Computed values

[r2SCAN+rVV10] HgCN2 (P21/c), +1.5% biaxial strain in the (010) plane (remark: without LO-TO splitting): highest-frequency Γ mode without LO–TO splitting = 2107 cm-1
[PBEsol] TiO2(B) (C2/m): E_f = -3.13 eV per atom [expt.: TiO2 (rutile, P42/mnm): formation enthalpy = -945 kJ/mol (298.15 K)]
[non-SCC DFTB (tight binding)] β-cristobalite SiO2 (I-42d), +3% biaxial strain in the (110) plane: E_strain = 7.946 meV/atom, average in-plane normal stress (+ tensile, − compressive) = 2.928 GPa
[HSE06] IrRhZnSi (F-43m): lowest zone-center optical phonon frequency (negative if imaginary) = 167.0 cm-1